First-principles data

Ti (P63/mmc), Cu on Ti's site at the top of the slip by 1/3[-12-10] on (10-10) by DFT-r2SCAN (remark: this method probably overstates the magnetism) -> dNN(Cu), site closest to fault plane 2.584 Å, distance between Cu and its closest neighboring atom, far from the fault 2.81 Å
cubic InP (F-43m), interstitial Cu at the core of the 30° Shockley partial dislocation with P core atoms, Burgers vector 1/6⟨112⟩, line along ⟨110⟩, glide plane (111), core structure: glide set, with its core atoms paired along the line, one defect per 16.7 Å of line by DFT-r2SCAN -> dNN(Cu) at the dislocation core, q = -1 2.20 Å, net atomic charge of Cu at the dislocation core from Löwdin population analysis, charge state -1 0.68 e, separation between the most favourable binding site and the centre of the dislocation core in charge state -1 0.6 Å, percentage excess in Voronoi volume, in the pristine core, at its preferred site in charge state -1 0.7 %
cubic GaSb (F-43m), interstitial Cu at the core of the 90° Shockley partial dislocation with Ga core atoms, Burgers vector 1/6⟨112⟩, line along ⟨110⟩, glide plane (111), core structure: glide set, with the double-period reconstruction, one defect per 17.3 Å of line by DFT-r2SCAN -> dNN(Cu) at the dislocation core, q = +1 2.49 Å, net atomic charge of Cu at the dislocation core from Löwdin population analysis, charge state +1 0.76 e, separation between the most favourable binding site and the centre of the dislocation core in charge state +1 1.1 Å, percentage excess in Voronoi volume, in the pristine core, at its preferred site in charge state +1 -1.7 %